Simulation summary

formula & space group & system & functional & remark & distance between the Ca-O neighbours that the load stretches most (at 32.5% tensile strain) [Å] & distance between the Ca-O neighbours that the load stretches most (at 35% tensile strain) [Å] & distance between the Ca-O neighbours that the load stretches most (at 37.5% tensile strain) [Å] \\
\hline
CaO & Fm-3m & tensile axis ∥ [110], all other σ$_{ij}$ = 0 & r²SCAN & past the first instability in r2SCAN & 2.819 & 2.858 & 2.898 \\